Simulation summary

## tetragonal CuAl2(101) deposited on cubic RbAu(110)
r²SCAN+rVV10 results
remark: this method failed a lab check: work of separation
work of separation: 1.35 J/m²

## P63/mmc WB2(10-12) on P-6m2 WC(10-10), fit 2
r²SCAN+rVV10 results
work of separation: 4.00 J/m²
shortest distance across: 1.58 Å
contact potential: -0.681 eV

## monoclinic MgV2O6(10-1) deposited on hexagonal WSe2(0001), fit 2
r²SCAN+rVV10 results
work of separation: 0.316 J/m²
shortest distance across: 3.07 Å
interface dipole: 0.287 eV

## hexagonal YSi2(10-10) deposited on tetragonal Ba2SnO4(001)
r²SCAN+rVV10 results
remark: this method failed a lab check: work of separation
work of separation: 0.654 J/m²